Task: estimate the HSE06 ΔSCF result for a Zn atom (bonded to 5 O at 1.89 to 2.25 Å; 3.0 Å from the defect's centre; 1.1 Å into the amorphous In3GaZn2O8 from the interface) at an O vacancy with added NH (charge +6; 0.7 Å into the amorphous In3GaZn2O8 from the interface) in a stack of a-HfO₂/a-In₃GaZn₂O₈ stack (remark: atoms' shifts narrowly missed their lab check; one small model of the interface; includes a wider rearrangement of the stack; atoms move off their sites; the passivant doesn't stay bonded at the defect; a lower structure may be missing).
Answer: Zn 2p binding energy shift relative to the average inside the defect-free amorphous In₃GaZn₂O₈ 1.40 eV